Simulation summary

crystal, symmetry, case, method, result
GeCrTe₃, -, "free-standing 2D crystal, +3.2% biaxial strain in its plane", PBEsol, average nearest-neighbor distance 2.611 Å; vertical distance between the top and bottom atoms 3.280 Å; shortest Cr–X distance (X in the first shell) 2.757 Å; first-shell Cr bond distance (max.) 2.757 Å
WCrN₂, "P3m1, no. 156", on the lattice of WMoN2, LDA, average nearest-neighbor distance 1.963 Å; average distance from the Cr site to its 4 nearest neighbors 1.903 Å
tetradymite-type Sb₂SeTe₂, "R-3m, no. 166", "+3.6% uniaxial strain along [0001], other dimensions held", PBE+D3(BJ), average nearest-neighbor distance 2.995 Å; shortest Se–X distance (X in the first shell) 3.009 Å; first-shell Se bond distance (max.) 3.009 Å
SnSSe, "P6₃mc, no. 186", on the lattice of ReSSe, PBE+D3(BJ), average nearest-neighbor distance 2.670 Å; average distance from the Sn site to its 6 nearest neighbors 2.822 Å
InGa₃Al₂N₆, "Cm, no. 8", +3.38% shear strain between [100] and [010], PBE, average nearest-neighbor distance 1.939 Å; shortest N–X distance (X in the first shell) 1.869 Å; first-shell N bond distance (max.) 2.176 Å
HgCd₂S₂Se, "P3m1, no. 156", "-2.4% biaxial strain in the (0001) plane, other dimensions held", PBEsol, average nearest-neighbor distance 2.504 Å; shortest S–X distance (X in the first shell) 2.474 Å; first-shell S bond distance (max.) 2.519 Å
KMgBi, "P4/nmm, no. 129", +0.75% shear strain between [100] and [001], PBE, average nearest-neighbor distance 3.239 Å; shortest Bi–X distance (X in the first shell) 3.017 Å; first-shell Bi bond distance (max.) 3.022 Å
GeTi3O8, P312, "-4.5% uniaxial strain along [0001], other dimensions held", PBEsol, average nearest-neighbor distance 1.765 Å; shortest Ge–X distance (X in the first shell) 1.725 Å; first-shell Ge bond distance (max.) 1.741 Å
ZnSnAl₄O₈, "C2/m, no. 12", "+1.5% biaxial strain in the (001) plane, other dimensions held", PBEsol, average nearest-neighbor distance 1.912 Å; shortest Sn–X distance (X in the first shell) 2.295 Å; first-shell Sn bond distance (max.) 2.302 Å
In₂Ga₅AlP₈, "P3m1, no. 156", "+3% uniaxial strain along [1-100], other dimensions held", PBEsol, average nearest-neighbor distance 2.401 Å; shortest P–X distance (X in the first shell) 2.365 Å; first-shell P bond distance (max.) 2.556 Å
ZrO₂, "P4₂/nmc, no. 137", "+3.6% biaxial strain in the (001) plane, other dimensions held", PBE, average nearest-neighbor distance 2.110 Å; shortest Zr–X distance (X in the first shell) 2.110 Å; first-shell Zr bond distance (max.) 2.110 Å
Cu2InGaO4, C2/m, "+2% uniaxial strain along [001], other dimensions held", r2SCAN, average nearest-neighbor distance 1.904 Å; shortest Ga–X distance (X in the first shell) 2.003 Å; first-shell Ga bond distance (max.) 2.040 Å
Zn₂SeTe, "P2/m, no. 10", on the lattice of Mn2SeTe, r2SCAN, average nearest-neighbor distance 2.817 Å; average distance from the Zn site to its 6 nearest neighbors 2.822 Å
InAlNSb, "Pmm2, no. 25", on the lattice of GaAlNSb, PBEsol, average nearest-neighbor distance 2.111 Å; average distance from the In site to its 2 nearest neighbors 2.178 Å
La2O2In2Se3S, -, "sheet, on the lattice of La2O2Bi2Se3S", PBE, average nearest-neighbor distance 2.560 Å; vertical distance between the top and bottom atoms 11.85 Å; average first-shell bond length around the In site 2.836 Å
TaSi2, I4/mmm, on the lattice of WSi2, PBE, average nearest-neighbor distance 2.608 Å; average distance from the Ta site to its 10 nearest neighbors 2.632 Å